Calculated properties

Crystal & Symmetry & System & Method & Result \\
\hline
ordered In₁.₅Ga₁.₅N₂Sb & #8 & +3% biaxial strain in the (100) plane & GGA-PBEsol & longest distance from In to its first shell of neighbours 2.237 Å; strain normal to the (100) plane -2.356 % \\
InAl₅ & #10 & +2.4% uniaxial strain along [001] & GGA-PBE & longest distance from In to its first shell of neighbours 3.114 Å; mean transverse strain -0.398 % \\
ordered In₀.₇₅Ga₀.₂₅P₀.₂₅Sb₀.₇₅ & #25 & +3.6% uniaxial strain along [001] & GGA-PBE & longest distance from In to its first shell of neighbours 2.852 Å; mean transverse strain -1.145 % \\
ordered In₀.₅Ga₀.₅P & #31 & -0.75% biaxial strain in the (001) plane & GGA-PBE & longest distance from In to its first shell of neighbours 2.572 Å; strain normal to the (001) plane 0.706 % \\
ordered In₀.₅Ga₀.₅Se₀.₂₅Te₀.₇₅ & #42 & -3% biaxial strain in the (100) plane & r²SCAN & longest distance from In to its first shell of neighbours 2.828 Å; strain normal to the (100) plane 1.127 % \\
In₄Ga₂P₃As₃ & #8 & -0.5% biaxial strain in the (001) plane & GGA-PBEsol & longest distance from In to its first shell of neighbours 2.614 Å; strain normal to the (001) plane 0.336 % \\
In₆Se₇ & #11 & -1% uniaxial strain along [100] & GGA-PBE & longest distance from In to its first shell of neighbours 3.560 Å; mean transverse strain 0.337 % \\
monoclinic InSe & C2/m & +2.4% biaxial strain in the (001) plane & PBE+D3(BJ) & longest distance from In to its first shell of neighbours 2.845 Å; strain normal to the (001) plane -4.738 % \\
ordered Sc₀.₄In₀.₄Al₀.₂N & #44 & - & GGA-PBE & longest distance from In to its first shell of neighbours 2.370 Å \\
In₂NP & #26 & -2% uniaxial strain along [100] & GGA-PBEsol & longest distance from In to its first shell of neighbours 2.205 Å; mean transverse strain 0.581 % \\
In₆PAs₂Sb₃ & #8 & +0.5% biaxial strain in the (100) plane & r²SCAN & longest distance from In to its first shell of neighbours 3.248 Å; strain normal to the (100) plane -0.271 % \\
In₃P₂As & #9 & -0.5% uniaxial strain along [001] & GGA-PBEsol & longest distance from In to its first shell of neighbours 2.626 Å; mean transverse strain 0.142 % \\
InBNSb & #8 & at 0.5 GPa & PBE+D3(BJ) & longest distance from In to its first shell of neighbours 2.379 Å; change in volume -1.694 % \\
ordered In₀.₇₅Ga₀.₂₅P & #8 & +1% biaxial strain in the (100) plane & GGA-PBE & longest distance from In to its first shell of neighbours 2.619 Å; strain normal to the (100) plane -0.464 % \\
Y2ScInN4 & Pmmm & - & GGA-PBE & longest distance from In to its first shell of neighbours 2.471 Å \\
Ag₃In₄Sn & #6 & +2% uniaxial strain along [001] & GGA-PBEsol & longest distance from In to its first shell of neighbours 3.759 Å; mean transverse strain -0.599 % \\
Nb₂CoInS₂ & #6 & +3% biaxial strain in the (001) plane & GGA-PBE & longest distance from In to its first shell of neighbours 2.986 Å \\
AlIn₅As₆ & #8 & +2% uniaxial strain along [010] & GGA-PBEsol & longest distance from In to its first shell of neighbours 2.664 Å; mean transverse strain -0.582 % \\
ordered In₀.₂₅Ga₀.₃₇₅Al₀.₃₇₅N & #6 & -0.5% biaxial strain in the (100) plane & GGA-PBEsol & longest distance from In to its first shell of neighbours 2.148 Å; strain normal to the (100) plane 0.422 % \\
ordered InSe₀.₁₂₅S₀.₁₂₅Te₀.₇₅ & #35 & at 3 GPa & GGA-PBE & longest distance from In to its first shell of neighbours 3.511 Å; change in volume -12.21 % \\
In₂GaBi₃ & #21 & -0.8% biaxial strain in the (100) plane & GGA-PBEsol & longest distance from In to its first shell of neighbours 3.792 Å; strain normal to the (100) plane 0.759 % \\